{"compound": "h-Al₂Ti", "system": "+2% uniaxial strain along [010]", "method": "EAM (force field)", "lowest zone-center optical phonon frequency (negative if imaginary) [cm⁻¹]": 193.6}
{"compound": "CrLiPO₄", "space_group": "I4̄, no. 82", "method": "PET-OMat-S (machine-learned potential)", "lowest zone-center optical phonon frequency (negative if imaginary) [cm⁻¹]": 129.4}
{"compound": "AlGa₃As₄", "space_group": "P3m1, no. 156", "system": "+1.5% uniaxial strain along [0001], other dimensions held", "method": "MACE-MPA-0+D3(BJ) (machine-learned potential)", "lowest zone-center optical phonon frequency (negative if imaginary) [cm⁻¹]": 49.89}
{"compound": "rocksalt cesium chloride", "system": "+1% biaxial strain in the (001) plane", "method": "DFT (PBEsol)", "lowest zone-center optical phonon frequency (negative if imaginary) [cm⁻¹]": 89.63, "relative permittivity εr (electronic contribution, averaged over directions)": 2.476, "isotropically averaged refractive index n(λ → ∞)": 1.573, "birefringence (ne − no)": 0.006, "expt.": "unstrained CsCl (phase not stated): electronic permittivity 2.6 (from n squared); unstrained CsCl (rock-salt, Fm-3m): refractive index 1.534 (at 589 nm, high-temperature phase)"}
{"compound": "CdSiCS", "space_group": "P3m1, no. 156", "system": "-1.5% uniaxial strain along [0001], other dimensions held", "method": "DFT (PBEsol)", "lowest zone-center optical phonon frequency (negative if imaginary) [cm⁻¹]": 74.59}
{"compound": "GeSiO₄", "space_group": "Pmn2₁, no. 31", "system": "+1.5% shear strain between [001] and [100]", "method": "DFT (PBEsol)", "lowest zone-center optical phonon frequency (negative if imaginary) [cm⁻¹]": 177.7}
{"compound": "Sn₂Co₃Mn₃", "space_group": "P4̄m2, no. 115", "method": "PET-OMat-S (machine-learned potential)", "lowest zone-center optical phonon frequency (negative if imaginary) [cm⁻¹]": 92.44}
{"compound": "wurtzite gallium antimonide", "method": "DFT-LDA", "lowest zone-center optical phonon frequency (negative if imaginary) [cm⁻¹]": 36.46}
{"compound": "InBAsSb", "space_group": "R3m", "method": "DFT (PBE)", "lowest zone-center optical phonon frequency (negative if imaginary) [cm⁻¹]": 51.30}
{"compound": "Cd3PbTe4", "space_group": "Amm2", "method": "PET-OMat-S (machine-learned potential)", "lowest zone-center optical phonon frequency (negative if imaginary) [cm⁻¹]": 17.09}
{"compound": "Cu₂Na", "space_group": "Fd3̄m, no. 227", "method": "r2SCAN meta-GGA", "lowest zone-center optical phonon frequency (negative if imaginary) [cm⁻¹]": 125.5}
{"compound": "SnSiO4", "space_group": "Cmmm", "system": "+2.4% biaxial strain in the (010) plane", "method": "rigid-ion Morse (force field)", "lowest zone-center optical phonon frequency (negative if imaginary) [cm⁻¹]": -261.3}
{"compound": "AlWHf", "space_group": "P6̄m2, no. 187", "method": "DFT (PBEsol)", "lowest zone-center optical phonon frequency (negative if imaginary) [cm⁻¹]": -72.10}
{"compound": "HgCdSe₂", "space_group": "P4̄m2, no. 115", "system": "on the lattice of CdHgS2", "method": "Stillinger-Weber (force field)", "lowest zone-center optical phonon frequency (negative if imaginary) [cm⁻¹]": 84.17}
{"compound": "Zr3TiSe8", "space_group": "Amm2", "method": "SevenNet-l3i5 (machine-learned potential)", "remark": "doubtful: it relaxed to a cell whose proportions differ from the given one's by over 8%", "lowest zone-center optical phonon frequency (negative if imaginary) [cm⁻¹]": -31.34}
{"compound": "W₂Se₃S", "system": "2D slab, -2% biaxial strain in its plane", "method": "Stillinger-Weber (force field)", "lowest zone-center optical phonon frequency (negative if imaginary) [cm⁻¹]": 120.6}
{"compound": "Al₃P₂As", "space_group": "P3m1, no. 156", "system": "+0.75% biaxial strain in the (10-10) plane", "method": "DFT (PBEsol)", "lowest zone-center optical phonon frequency (negative if imaginary) [cm⁻¹]": 75.09}
{"compound": "β-H₂NiO₂", "method": "vdW-DF-C09", "lowest zone-center optical phonon frequency (negative if imaginary) [cm⁻¹]": 332.5}
{"compound": "beta-nickel monoaluminide", "system": "+1.5% biaxial strain in the (001) plane", "method": "DFT (PBEsol)", "lowest zone-center optical phonon frequency (negative if imaginary) [cm⁻¹]": 295.7}
{"compound": "Ga3PAs2", "space_group": "P3m1", "system": "+0.75% biaxial strain in the (0001) plane", "method": "GFN1-xTB (tight binding)", "lowest zone-center optical phonon frequency (negative if imaginary) [cm⁻¹]": 46.98}
{"compound": "anatase TiO2", "space_group": "I41/amd", "system": "+2% uniaxial strain along [001]", "method": "PET-OMAD-S (machine-learned potential)", "lowest zone-center optical phonon frequency (negative if imaginary) [cm⁻¹]": 132.6}
{"compound": "GeSi₃", "space_group": "P3m1, no. 156", "system": "-0.8% uniaxial strain along [0001]", "method": "Tersoff (force field)", "lowest zone-center optical phonon frequency (negative if imaginary) [cm⁻¹]": 142.4}
{"compound": "Ga₃Nb", "space_group": "I4/mmm, no. 139", "method": "DFT (PBE)", "lowest zone-center optical phonon frequency (negative if imaginary) [cm⁻¹]": 85.49}
{"compound": "GaAl₃Sb₂As₂", "space_group": "Fmm2, no. 42", "method": "DFT (PBEsol)", "lowest zone-center optical phonon frequency (negative if imaginary) [cm⁻¹]": 72.34}
{"compound": "Ga2SeS", "system": "sheet", "method": "PET-MAD-S 1.6 (machine-learned potential)", "lowest zone-center optical phonon frequency (negative if imaginary) [cm⁻¹]": 62.27}
{"compound": "TiSe₂ (titanium diselenide)", "system": "2D slab, +1.5% biaxial strain in its plane", "method": "DFT (PBEsol)", "lowest zone-center optical phonon frequency (negative if imaginary) [cm⁻¹]": 127.4}
{"compound": "SnBi₄", "space_group": "I4/mmm, no. 139", "method": "PET-OMAD-S (machine-learned potential)", "lowest zone-center optical phonon frequency (negative if imaginary) [cm⁻¹]": 34.12}
{"compound": "AlBaGe", "space_group": "P6̄m2, no. 187", "system": "+2.25% biaxial strain in the (0001) plane, other dimensions held", "method": "PET-OMAD-S (machine-learned potential)", "lowest zone-center optical phonon frequency (negative if imaginary) [cm⁻¹]": 42.25}
{"compound": "TaNbBi2", "space_group": "Cm", "method": "PET-OMat-S (machine-learned potential)", "lowest zone-center optical phonon frequency (negative if imaginary) [cm⁻¹]": 43.96}
{"compound": "Mg2ZnSTe2", "space_group": "P3m1", "method": "MACE-MPA-0+D3(BJ) (machine-learned potential)", "lowest zone-center optical phonon frequency (negative if imaginary) [cm⁻¹]": 26.70}
{"compound": "SrTiO₃ (strontium titanate)", "space_group": "Pm3̄m, no. 221", "system": "at 20 GPa", "method": "MACE-MPA-0 (machine-learned potential)", "lowest zone-center optical phonon frequency (negative if imaginary) [cm⁻¹]": 152.7}
{"compound": "AgAuI₂", "space_group": "R3m, no. 160", "method": "DFT (PBEsol)", "lowest zone-center optical phonon frequency (negative if imaginary) [cm⁻¹]": 15.81}